{"formula": "SrSnS2", "sg": "P21/c", "xc": "r2SCAN+rVV10", "formation energy from the elements [eV atom⁻¹]": -1.51}
{"formula": "SrZnCrP₂O₈", "sg": "P1̄", "xc": "r2SCAN+U", "energy above the convex hull [meV per atom]": 37, "density ρ [g/cm³]": 4.22}
{"formula": "NbK₂I₄Br₂", "sg": "C2/m", "xc": "r2SCAN+rVV10", "formation energy from the elements [eV atom⁻¹]": -1.21}
{"formula": "BiBa₄I₃", "sg": "P2/c", "xc": "r2SCAN+rVV10", "density of states at the Fermi level [per eV per atom]": 0.48}